formula; space group; system; method; remark; result
melt-quenched amorphous InGaZnO4 (quench rate 270 K/ps); -; "Zn atom (with a share of the trapped electrons; neighbours O at 1.84 and 1.98 Å; nearest metal Ga at 2.45 Å; 1.33 Å from the defect) at an O vacancy (charge 0; the missing O was bonded to 1 In, 1 Ga and 1 Zn; nearest metals Zn at 1.3 Å, Ga at 2.0 Å, In at 2.4 Å, Ga at 3.2 Å and Ga at 3.5 Å)"; r2SCAN meta-GGA; "such values missed their lab check; a learned potential made the glass"; "QCC C_Q for Zn-67 46.6 MHz; EFG tensor asymmetry 0.62"
the reaction SiHOC(CF3)(CHC(CF3)(O))* → hfac* + SiH* on Ir(211); -; hfac: hexafluoroacetylacetonate; optB88-vdW//rev-vdW-DF2; the same calculation in rev-vdW-DF2 missed its lab check; E_a from the adsorbed reactant 0.65 eV
Pd on S's site in free-standing monolayer 1T-SnS2; -; -; r²SCAN+rVV10; a further charge may be stable; favoured charge state q for E_F in the middle of the gap 0.00 e
a-InGaZnO (In:Ga:Zn = 3:2:1); -; "H atom (neighbours Zn at 1.67 Å (which has 4 O); nearest O at 2.22 and 2.55 Å) with the most spin in its sphere at interstitial H (charge 0; as H on metal; nearest metals Zn at 1.7 Å, Zn at 2.3 Å, Ga at 2.9 Å, Ga at 3.2 Å and Ga at 3.3 Å)"; LAK on r²SCAN geometries; "a learned potential made the glass; the structure isn't a minimum in HSE06; this form is never the stable one in HSE06"; s-like net spin within the atom's PAW radius 0.210 electrons
transition state of the first step of aqueous silicon–nitrogen bond cleavage by H3PO4 in the silicon nitride model compound Si(NH2)F2–NH2; -; "3 further explicit waters, etchant at 1 mol/L, associative path; at this point: Si-O forms and H transfer"; B3LYP-D4/C-PCM; -; "silicon–nitrogen separation along the bond to the leaving group 1.661 Å; magnitude of the unstable-mode frequency 854 cm⁻¹; bond-forming Si–O distance 3.029 Å; attack angle relative to the bond to the leaving group 72 deg"
Rh self-diffusion along the coincidence interface of Rh(111) with bcc Ta(110); -; matched at 6:5 surface cells, rotated by 19.5°, Ta strained by -0.4% and -2.4%; r2SCAN meta-GGA; "this method missed its lab check; an idealized interface; metastable, as the host can rebuild around the defect"; "rhodium vacancy migration barrier in the [-101] direction 1.54 eV; rhodium vacancy migration barrier in the [1-21] direction 1.57 eV"
monoclinic HfO2 (P21/c) with compensating vacancies on 3.12% of the O sites and 12.5 cat.% Al successively filling adjacent cation planes perpendicular to the b axis of the polar phase; -; stress-free, Hf28Al4O62 cell; HSE06 hybrid DFT; not checked against measurements; calculated bandgap (counting any defect levels) 5.8 eV
3C-SiC; F-43m; Au on Si's site, neutral, 3 unpaired electrons; r2SCAN meta-GGA; -; onsite force constant Φ_ii of the gold atom along any direction 12.6 eV/Å²